Computed values

binary-encounter-Bethe (BEB) theory on Hartree-Fock orbitals with an ωB97M-V threshold predicts that gaseous Ir(CO) (name: carbonyliridium) (remark: not checked against measurements; Hartree-Fock's electronic state may differ from DFT's) has a total electron-impact ionization cross section at 70 eV of 8.92 Å², a total electron-impact ionization cross section at 100 eV of 8.78 Å², a total electron-impact ionization cross section at 200 eV of 7.19 Å², a total electron-impact ionization cross section at 500 eV of 4.36 Å² and a total electron-impact ionization cross section at 1000 eV of 2.68 Å².
LAK with a full core hole on r2SCAN geometries gives an O atom (neighbours In at 2.09 Å (which has 5 O), In at 2.11 Å (6 O), In at 2.14 Å (6 O)) in amorphous In-Ga-Zn oxide (In:Ga:Zn = 3:1:1) (defect-free, quenched sample 4, 1 eV broadening, energy scale calibrated to ZnO's measured peak) (remark: not checked against measurements; a learned potential made the glass) an O K-edge XANES peak height (absolute cross section, peak 1 of 2) of 0.93 Mb and an oxygen K-edge photoabsorption cross section at peak 2 of 2 of 0.91 Mb.
RPBE predicts that diffusion of the Al vacancy along the (112)[1-10] symmetric tilt grain boundary in θ-CuAl2 (remark: not checked against measurements) has a defect segregation energy, E$_{seg}$, from the CuAl$_2$ bulk to the boundary (negative for attraction) of -1.16 eV.
r2SCAN predicts that Ga_i in amorphous In$_2$O$_3$ (net charge +3, mean of the cells) (remark: not checked against measurements; a learned potential made the glass) has an energy barrier to migrate 10 Å from the most stable site of 2.52 eV.
r2SCAN gives an O atom (bonded to 1 Ga and 2 Zn; 3.77 Å from the defect) at interstitial H (charge -1; as a hydroxyl; nearest metals Ga at 2.4 Å, Zn at 2.5 Å, Zn at 2.5 Å, In at 2.6 Å and In at 3.1 Å) in low-density a-InGaZnO$_4$ (ρ = 5.24 g/cm³) (remark: such values missed their lab check; a learned potential made the glass; metals trap two of the electrons, and in HSE06 such forms are almost never as stable as charge +1; includes a lasting rearrangement of the glass) a ¹⁷O C_Q of 4.39 MHz and a quadrupolar asymmetry of 0.23.
r2SCAN + T-matrix and Boltzmann transport predicts that substitutional As on the N site (AsN) in zinc blende BN (neutral defects at 1e20 cm⁻³) (remark: this method missed its lab check) has an average defect scattering rate of 3 THz phonons from the force-constant difference alone of 0.022 ns⁻¹, an average defect scattering rate of 4 THz phonons from the force-constant difference alone of 0.071 ns⁻¹, an average defect scattering rate of 6 THz phonons from the force-constant difference alone of 0.42 ns⁻¹, an average defect scattering rate of 8 THz phonons from the force-constant difference alone of 1.6 ns⁻¹, an average defect scattering rate of 12 THz phonons from the force-constant difference alone of 11 ns⁻¹ and an average defect scattering rate of 16 THz phonons from the force-constant difference alone of 62 ns⁻¹.
r2SCAN gives an O vacancy (charge +1; the missing O was bonded to 1 In, 1 Ga and 1 Zn; nearest metals Zn at 2.1 Å, In at 2.4 Å, Ga at 2.4 Å, Ga at 2.6 Å and Zn at 3.2 Å) in amorphous In-Ga-Zn-O (In:Ga:Zn = 3:2:1) (remark: not checked against measurements; a learned potential made the glass; this form is never the stable one in HSE06) a standard deviation of the full EPR spectrum due to In, Ga and H hyperfine splittings of 131.3 mT, a second-moment width √M$_2$ of the full In, Ga and H ESR hyperfine envelope omitting the nucleus with the largest share of M$_2$ of 49.1 mT and a participation ratio (PR) of the spin density as a fraction of a roughly 170-atom cell of 0.051.
scalar-relativistic LDA predicts that an isolated system of one neutral beryllium atom and one neutral technetium atom (collision: head-on, energy: CM frame, electronic state: lowest found) (remark: not checked against measurements) has a distance of closest approach at 1000 eV of 0.3533 angstrom and a distance of closest approach at 3000 eV of 0.2131 angstrom.
r2SCAN+rVV10 gives a surface Rh atom (bonded to H and 9 Rh; level with the adsorbate-free surface's top heavy atom; one of 2 alike) beside reacted HCOOH (split into CHO2 (on Rh) and H (on Rh)) on bare Rh(111) (coverage 1.01 per nm²) (remark: other products may be lower) a r(Rh-H) of 1.86 angstrom, a shortest Rh–Rh bond length of 2.62 angstrom and a maximum Rh–Rh bond length of 2.77 angstrom.
optB86b-vdW on r2SCAN geometries predicts that an interstitial Ru atom ($\mathrm{Ru_{i}}$) in Nb (Im-3m) (remark: not checked against measurements) has a solution energy of Ru relative to bulk Ru of 2.65 eV.
r2SCAN predicts that an In atom (bonded to 5 O; 3.99 Å from the defect) at an O vacancy holding one H (charge +1; as H on metal; the missing O was bonded to 1 In, 1 Ga and 2 Zn; nearest metals Zn at 2.0 Å, Zn at 2.0 Å, In at 2.5 Å, Ga at 2.9 Å and Ga at 3.2 Å) in amorphous In-Ga-Zn-O (In:Ga:Zn = 3:1:2) (remark: not checked against measurements; a learned potential made the glass; without the cell's charged background, about 0.2 eV higher per unit of positive charge; with the core hole its sign may differ) has an initial-state In 1s binding energy relative to the average for indium in the defect-free film of 0.35 eV and an initial-state In 1s core-level binding energy shift relative to the same atom in the defect-free structure of -0.09 eV.
HSE06 on r2SCAN geometries predicts that an O atom (bonded to 1 In and 2 Ga at 1.83 to 2.02 Å) in amorphous In-Ga-Zn-O (In:Ga:Zn = 1:4:1) (quenched, defect-free, sample ID 1) (remark: such values missed their lab check; a learned potential made the glass) has a ¹⁷O C_Q of 5.32 MHz.
PBEsol on r2SCAN+rVV10 geometries gives Mg-doped 180° (010) domain wall (Mg on the Hf site) in the polar orthorhombic Pca2_1 phase of Hf$_{0.5}$Zr$_{0.5}$O$_2$ (X$_2$^- mode changes sign across the DW, polar layers unshifted (locally Pbca), [001] layered cation ordering, q = -2, site (0, 0, 0) in the nonpolar reference cell, 1 defect/53 Å² of DW, DW motion by O shifts across the cation plane) (remark: not checked against measurements) a domain-wall motion barrier without the defect, for the same wall area of 0.729 eV.
r2SCAN+rVV10 predicts that one In atom on free-standing monolayer 1H-WSe2 with two neighbouring empty Se columns (where it lands, in a periodic sheet of 77 atoms) has a HOMO level, with the atom-side vacuum level as zero of -5.03 eV and an ε$_{LUMO}$ relative to E$_{vac}$ on the atom's side of -4.54 eV.
r2SCAN+rVV10 gives fluorinated cubic bixbyite In$_2$O$_3$(111) (initial bridging F density 3.4 nm⁻²) at an adsorbed HF coverage of 0.6 nm⁻² (A = 1.78 nm² per surface cell) a mean Bader charge per added fluorine atom bonded to 3 In of -0.79 e and an average F-In distance for added F with 3 bonded In neighbors of 2.371 angstrom.
HSE06 predicts that an interstitial Li atom ($\mathrm{Li_{i}}$) in rutile MgF$_2$ (P4$_2$/mnm) (remark: a lower state may be missing; a further charge may be stable; this method missed its lab check) has a highest stable defect charge state of 1 e and a lowest stable defect charge state of 0.00 e.
r2SCAN gives antipolar orthorhombic (Pbca) Hf0.5Zr0.5O2 with Ti on 6.25% of the cation sites (clamped to the polar phase's (001) plane at 0% biaxial strain, in its own lowest orientation, one quasi-random Hf15Zr15Ti2O64 cell) (remark: not checked against measurements) a ΔE relative to the polar Pca2_1 film of -6.2 meV per formula unit.
r2SCAN+rVV10//rev-vdW-DF2 gives the reaction MoCl* → Mo* + Cl* on Mo(110) precovered with 6.2 I per nm² (1.12 nm² cell) (remark: the same calculation in rev-vdW-DF2 missed its lab check on clean surfaces' barriers; the barrier may be too high, as the path starts above the reactants' lowest state) an energy barrier for the surface reaction from the adsorbed initial state of 0.64 eV, a transition-state energy relative to the separately adsorbed products of 0.88 eV and a coverage-induced shift of the transition-state energy from its clean-surface value, both relative to the gas phase of 1.22 eV.
r2SCAN on HSE06 geometries gives substitutional Cl (ClC) in C (Fd-3m) (charge +2, spin 1/2, about C3v symmetry, nucleus: C with 4 C at 1.52 to 1.54 Å, 3.67 Å from the atom with the most spin, mean of 3 alike) (remark: in a test radical the isotropic part was over 25% off the all-electron value) a carbon-13 contact hyperfine coupling of 11.8 MHz and a b(¹³C) (where A∥ = a + 2b) of 1.39 MHz.
r2SCAN + Kubo-Greenwood on PBEsol geometries gives Si randomly substituted for Ta in TaSi$_2$ (P6$_2$22) (37% of Ta sites, equivalent to 12.2 per 100 total lattice sites, no thermal vibrations, isotropic average) (remark: not checked against measurements; the lattice partly rebuilt itself on relaxing) a residual (zero-temperature) resistivity of 173 uOhm cm and a residual electrical resistivity normalized by defect concentration of 14 μΩ cm per % of sites.
r2SCAN on r2SCAN+rVV10 geometries gives an isolated slab with 8 metal-atom layers built from bulk P21/c ZrO$_2$ in the (011) orientation (each surface carrying 1 added H$_2$O per 38 Å²) (remark: not checked against measurements) an energy measured from the monoclinic (P21/c) bulk and a reservoir of free H$_2$O at 0 K of 205.1 meV per cation.
ωB97X-D3(BJ) predicts that gaseous HfOI⁺ (singlet, cation of: iodooxohafnium) has a stockholder (Hirshfeld) charge on Hf of 1.29 e, a stockholder (Hirshfeld) charge on O of -0.37 e and a stockholder (Hirshfeld) charge on I of 0.08 e.
PBE0-D3(BJ) predicts that the gas-phase reaction Zn(iBu)2 → Zn(iBu) + iBu (remark: the same calculation in ωB97M-V missed its lab check) has a bond dissociation enthalpy at 298 K of 274.7 kJ mol⁻¹ and an entropy of reaction at 298 K and 1 bar of 201 J/(mol K).
PBEsol (partly with r2SCAN force constants) + T-matrix and Boltzmann transport gives P on Al's site in α-Al2O3 (R-3c) (charge -2, P relaxed off the site, no free-carrier scattering, 1e20 defects/cm³) (remark: the same calculation in r2SCAN missed its lab check on dopants that give free carriers; the defect's scattering is probably a little low) an average inverse relaxation time for phonon-defect scattering at 2 THz of 2.4 ns⁻¹, an average inverse relaxation time for phonon-defect scattering at 3 THz of 13 ns⁻¹, an average inverse relaxation time for phonon-defect scattering at 4 THz of 130 ns⁻¹, an average inverse relaxation time for phonon-defect scattering at 6 THz of 280 ns⁻¹, an average inverse relaxation time for phonon-defect scattering at 8 THz of 230 ns⁻¹ and an average inverse relaxation time for phonon-defect scattering at 12 THz of 240 ns⁻¹.